Compound & System & Functional & Remark & Binding energy (positive if bound) relative to a free NH radical (charge +2 before and after) [eV] & Binding energy (positive if bound) relative to a free NH radical (charge +1 before and after) [eV] & Binding energy (positive if bound) relative to a free NH radical (charge 0 before and after) [eV] & Binding energy (positive if bound) relative to a free NH radical (Fermi level at the VBM of amorphous InGaZnO4) [eV] & Binding energy (positive if bound) relative to a free NH radical (Fermi level at mid-gap of amorphous InGaZnO4) [eV] & Binding energy (positive if bound) relative to a free NH radical (Fermi level at the CBM of amorphous InGaZnO4) [eV] \\
\hline
vacant O site with NH introduced, near the interface of amorphous SiO2 on amorphous InGaZnO4 & in the amorphous SiO2, 5.6 Å away from interface 1 & hybrid DFT (HSE06) & one site in one model; not checked against measurements & 1.52 & 4.15 & 6.45 & 1.52 & 2.00 & 4.60 \\